Crystal & Case & Method & Remark & Result \\
\hline
hydroxylated (0001) slab of hexagonal La2O3 bearing 10.0 OH per square nanometer of surface & reaction O-H* + Ta(NMe2)5 → O-Ta(NMe2)4* + HNMe2 (first ligand exchange), 1.20 nm² supercell & r2SCAN+rVV10 & this method missed its lab check on barriers & activation energy from the adsorbed state 0.26 eV; apparent barrier referenced to separated reactants -1.04 eV; ΔE‡_rev (adsorbed products) 0.98 eV; max(Ej − Ei) over all states i and later states j of the reaction path, including the desorbed state 0.34 eV \\
monoclinic HfO2 & pair made of a silicon atom occupying a hafnium lattice site and a strontium atom occupying a hafnium lattice site (SiHf–SrHf), charge -2, atom: Sr with 8 O at 2.27 to 3.13 Å, part of the defect & r2SCAN ΔSCF & such values missed their lab check, which had only other elements & Sr 3d core-level binding energy shift relative to substitutional Sr on the Hf site in charge state -2 0.61 eV; initial-state component of the Sr 3d XPS chemical shift, referenced to strontium substituting for hafnium in the -2 charge state 0.56 eV; final-state relaxation contribution to the Sr 3d BE shift (reference: Sr on the Hf sublattice at charge -2) 0.05 eV \\